- Cd2Li2Sr (space group I4/mmm, no. 139): r²SCAN+rVV10 heat of formation -0.2 eV atom⁻¹
- Li2MgCl4 (space group Pmn21): GGA-PBEsol volumetric mass density 1.80 g cm⁻³
- bismuth tellurobromide (space group P3m1, no. 156): HSE calculated minimum direct energy gap 1.62 eV [expt.: smallest direct gap = 0.5 eV (295 K, absorption edge)]
- Li2BeB (space group P-3m1): GGA-PBE volume per atom 13 Å3/atom
- NbO2(ClO2) (space group P21): r²SCAN+D4 volume per atom 15 Å3/atom
- AuCrSe4 (space group P2/m, no. 10): HSE calculated minimum direct energy gap 1.36 eV
- BiNS2Ti2 (space group R-3m, no. 166): r²SCAN total magnetic moment per atom 0.0 μB per atom
- Th3P4 (space group I-43d): r²SCAN+rVV10 total magnetic moment per atom 0.0 μB per atom